Computed values

crystal  system  theory  remark  result
Mo/Si-terminated tetragonal MoSi2(110) with one Si atom 4.5 Å below the surface replaced by Ru  -  RPBE on rescaled rev-vdW-DF2 geometries  the same calculation in rev-vdW-DF2 missed its lab check on pure metals  energy to replace one silicon atom with ruthenium using the elemental solids as reservoirs 3.07 eV
TiSi2(111) (Strukturbericht C54, Si termination) with Ag on one top-plane Si site  c > b > a cell setting, Ag does not stay on the site when relaxed  r²SCAN+rVV10 on rescaled rev-vdW-DF2 geometries  the same calculation in rev-vdW-DF2 missed its lab check on pure metals; the clean surface is partly reconstructed  energy to replace one silicon atom with silver using the elemental solids as reservoirs 0.89 eV; segregation energy relative to the equivalent site 4.4 Å below the surface (negative if this site is favored) -1.15 eV
I substituting for one Ru atom at a depth of 4.6 Å in Ru(10-10)  -  RPBE on rescaled rev-vdW-DF2 geometries  the same calculation in rev-vdW-DF2 missed its lab check on pure metals  reaction energy for substituting I for Ru, consuming HI(g) and yielding ½ H2(g) and Ru(s) 4.24 eV
one boron atom incorporated on the silicon sublattice of NiSi at 4.9 Å below the Ni/Si-terminated (111) face  crystal axes b, a, c in order of increasing length  r²SCAN+rVV10 on rescaled rev-vdW-DF2 geometries  the same calculation in rev-vdW-DF2 missed its lab check on pure metals  formation energy of substitutional B at the Si site relative to BH3(g) − 3/2 H2(g) and Si(s) 0.34 eV